* YAuIn in No. 189: r²SCAN mean phonon frequency (Y) 129 cm-1, mean phonon frequency (Au) 82 cm-1, mean phonon frequency (In) 115 cm-1
* Ba4As2S in No. 122: r2SCAN+rVV10 mean phonon frequency (Ba) 81 cm-1, mean phonon frequency (As) 119 cm-1, mean phonon frequency (S) 151 cm-1
* La3PtO7 in No. 63: r²SCAN mean phonon frequency 288 cm-1, Debye temperature of the mean phonon frequency 552 K, widest phonon gap 0 cm-1, zero point energy 53.5 meV/atom, isochoric specific heat at 298 K 0.314 J/(g K)
* BaSrAg2Se2F2 in P4mm: r²SCAN mean phonon frequency (Ag) 69 cm-1, mean phonon frequency (Ba) 101 cm-1, mean phonon frequency (Sr) 118 cm-1, mean phonon frequency (Se) 124 cm-1, mean phonon frequency (F) 234 cm-1
* Ag2FeAlO4 in No. 164: r2SCAN+U mean phonon frequency (Ag) 129 cm-1, mean phonon frequency (Fe) 254 cm-1, mean phonon frequency (Al) 386 cm-1, mean phonon frequency (O) 465 cm-1
* YScO3 in No. 73: r²SCAN mean phonon frequency (Y) 208 cm-1, mean phonon frequency (Sc) 270 cm-1, mean phonon frequency (O) 414 cm-1
* Cs2ThCl6 in No. 164: r2SCAN+rVV10 mean phonon frequency (Cs) 50 cm-1, mean phonon frequency (Th) 102 cm-1, mean phonon frequency (Cl) 142 cm-1
* BeSnAsP in No. 24: r²SCAN mean phonon frequency (Be) 469 cm-1, mean phonon frequency (Sn) 142 cm-1, mean phonon frequency (As) 179 cm-1, mean phonon frequency (P) 291 cm-1
* Ba3In2O5Se in P4/mmm: r²SCAN mean phonon frequency (Ba) 94 cm-1, mean phonon frequency (In) 181 cm-1, mean phonon frequency (O) 336 cm-1, mean phonon frequency (Se) 98 cm-1
* SrPuO4 in C2/m: r²SCAN mean phonon frequency 314 cm-1, Debye temperature of the mean phonon frequency 602 K, widest phonon gap 35 cm-1, zero point energy 58.4 meV/atom, isochoric specific heat at 298 K 0.305 J/(g K)
* MnPS3 in No. 12: r2SCAN+rVV10 mean phonon frequency (Mn) 132 cm-1, mean phonon frequency (P) 413 cm-1, mean phonon frequency (S) 250 cm-1
* La2CoAlO6 in R-3: r2SCAN+U mean phonon frequency (La) 137 cm-1, mean phonon frequency (Co) 344 cm-1, mean phonon frequency (Al) 412 cm-1, mean phonon frequency (O) 426 cm-1
* PtF4 in No. 13: r2SCAN+rVV10 mean phonon frequency (Pt) 184 cm-1, mean phonon frequency (F) 356 cm-1
* EuOs2P2 in No. 139: r²SCAN mean phonon frequency (Eu) 83 cm-1, mean phonon frequency (Os) 139 cm-1, mean phonon frequency (P) 339 cm-1
* CrSnO4 in No. 14: r2SCAN+U mean phonon frequency 397 cm-1, Debye temperature of the mean phonon frequency 761 K, widest phonon gap 0 cm-1, zero point energy 73.8 meV/atom, isochoric specific heat at 298 K 0.465 J/(g K)
* Hf2O(PO4)2 in Cmce: r²SCAN mean phonon frequency (Hf) 168 cm-1, mean phonon frequency (P) 665 cm-1, mean phonon frequency (O) 509 cm-1
* A-Gd2O3: r²SCAN mean phonon frequency (Gd) 139 cm-1, mean phonon frequency (O) 381 cm-1
* Sr3Ga3Ge2SbO14 in No. 150: r²SCAN mean phonon frequency (Sr) 131 cm-1, mean phonon frequency (Ga) 249 cm-1, mean phonon frequency (Ge) 301 cm-1, mean phonon frequency (Sb) 242 cm-1, mean phonon frequency (O) 458 cm-1
* IrPdB in Fdd2: r²SCAN mean phonon frequency (Ir) 149 cm-1, mean phonon frequency (Pd) 138 cm-1, mean phonon frequency (B) 488 cm-1
* YRu2P2 in No. 139: r²SCAN mean phonon frequency (Y) 135 cm-1, mean phonon frequency (Ru) 194 cm-1, mean phonon frequency (P) 321 cm-1
* RhSi2O(PO4)3 in P321: r²SCAN mean phonon frequency (Rh) 254 cm-1, mean phonon frequency (Si) 610 cm-1, mean phonon frequency (P) 648 cm-1, mean phonon frequency (O) 548 cm-1
* AgAlGeSe4 in No. 82: r2SCAN+rVV10 mean phonon frequency (Ag) 78 cm-1, mean phonon frequency (Al) 312 cm-1, mean phonon frequency (Ge) 198 cm-1, mean phonon frequency (Se) 148 cm-1
* TbAsSe in No. 62: r²SCAN mean phonon frequency 136 cm-1, Debye temperature of the mean phonon frequency 261 K, widest phonon gap 0 cm-1, zero point energy 25.3 meV/atom, isochoric specific heat at 298 K 0.230 J/(g K)
* Ag5CuF8 in No. 82: r²SCAN mean phonon frequency (Ag) 91 cm-1, mean phonon frequency (Cu) 195 cm-1, mean phonon frequency (F) 232 cm-1
* Ac2GeCl2 in P-3m1: r2SCAN+rVV10 mean phonon frequency (Ac) 78 cm-1, mean phonon frequency (Ge) 138 cm-1, mean phonon frequency (Cl) 157 cm-1
* MnSbSe4 in No. 12: r2SCAN+rVV10 mean phonon frequency (Mn) 212 cm-1, mean phonon frequency (Sb) 126 cm-1, mean phonon frequency (Se) 134 cm-1
* BaSr3O4 in No. 221: r²SCAN mean phonon frequency (Ba) 117 cm-1, mean phonon frequency (Sr) 130 cm-1, mean phonon frequency (O) 271 cm-1
* SrSnV2O8 in C2/c: r²SCAN mean phonon frequency (Sr) 115 cm-1, mean phonon frequency (Sn) 203 cm-1, mean phonon frequency (V) 424 cm-1, mean phonon frequency (O) 441 cm-1
* Ba3Sr3NbO8 in No. 166: r²SCAN mean phonon frequency 226 cm-1, Debye temperature of the mean phonon frequency 434 K, widest phonon gap 153 cm-1, zero point energy 42.1 meV/atom, isochoric specific heat at 298 K 0.370 J/(g K)
* RuBr3 in No. 193: r2SCAN+rVV10 mean phonon frequency (Ru) 179 cm-1, mean phonon frequency (Br) 133 cm-1
* Ba3Ir(CN)3 in No. 176: r²SCAN mean phonon frequency (Ba) 87 cm-1, mean phonon frequency (Ir) 131 cm-1, mean phonon frequency (C) 716 cm-1, mean phonon frequency (N) 490 cm-1
* La2SnO5 in No. 62: r²SCAN mean phonon frequency (La) 132 cm-1, mean phonon frequency (Sn) 200 cm-1, mean phonon frequency (O) 376 cm-1